Computed values

We ran HSE06 (our DFT code, unrelaxed) on a-Ti$_{0.50}$(Si,Ge)0.50/Si$_{0.5}$Ge$_{0.5}$ (contact sample 3, dopant: B on Ge, plane 4, site 3, NN: 3 Ge, 1 Si) and found that its segregation energy from the bulk is -0.27 eV and its shift of the electron barrier is 0.740 eV.
We ran r²SCAN (our DFT code, on a learned potential's structure, mesh ang: 32) on a Σ = 9 (114) CSL boundary in copper with the atom at the expanded site replaced by sulfur and found that its segregation energy per defect is -0.2 eV and its boundary energy is 0.59 J/m².
We ran HSE06 (VASP, on a learned potential's structure) on the Si hop via Si1+–O–Si4+ at the (110) Si/SiO$_2$ interface (model A, strain ε = +1.7%, across 28, θ_Si–O–Si = 150°) and found that its energy change in the hop is 1.13 eV.
We ran the mean of r²SCAN and BEEF-vdW on oxygen on a +3% strained nickel (111) surface with a layer of copper just beneath the top atomic layer and found that its O adsorption energy at 1/4 ML is -2.72 eV, its O adsorption energy from 1/4 to 1/2 ML is -1.81 eV, its O adsorption energy from 1/2 to 1 ML is -0.24 eV and its energy of swapping the top two layers under oxygen is 0.40 eV/atom.
We ran r²SCAN (our DFT code, on a learned potential's structure, mesh ang: 32) on the O-doped Cu Σ11(113) grain boundary with one loose-site substitution per 4-fold cell and found that its segregation energy per defect is -0.0600 eV.
When the second variant of the (11$\bar{2}$3) grain boundary in ruthenium with carbon occupying interstice 1 is calculated with r²SCAN, the excess volume is 0.408 Å and the specific resistance is 0.675 fΩ m².
When a (11-21) grain boundary in Ru with O in hole 1 and C for its roomy atom and S for its tight atom is calculated with r²SCAN, the excess volume is 1.45 Å and the specific resistance is 1.442 fΩ m².
When the Σ5 (310) symmetric tilt grain boundary in copper is calculated with r²SCAN, the boundary energy is 0.97 J/m², the excess volume is 0.283 Å and the specific resistance is 0.151 fΩ m².
We ran r²SCAN (VASP, four layers) on oxygen chemisorbed on a one-atom-thick technetium overlayer on the (111) face of palladium at -3 percent strain and found that its O adsorption energy at 1/4 ML is -3.71 eV and its upright O vibration at 1/4 ML is 509 cm⁻¹.
We ran LDA (SIESTA, on a learned potential's structure, single-ζ) on a Σ5(310) CSL boundary in Cu decorated with C at interstice no. 2 and found that its specific resistance is 0.617 fΩ m².
We ran r²SCAN (VASP, relaxed, spin orbit: False, test path: True) on a single selenium atom migrating along the O–Si⁴⁺–O linkage around site 21 (Si–O–Si angles 144° and 139°) at the model A Si(001)–SiO$_2$ interface subjected to +0.1% strain and found that its migration barrier is 0.4 eV.
When sample 3 of silicon contacted by amorphous Y$_{0.33}$Si$_{0.67}$ with the Si atom at site 3 of plane 1 (adjacent to 1 Y and 4 Si) replaced by As is calculated with r²SCAN, the volume added by the dopant is 4.69 Å³, the energy left once the dopant is taken out is 0.0025 eV and the volume change left once the dopant is taken out, in size is 0.96 Å³.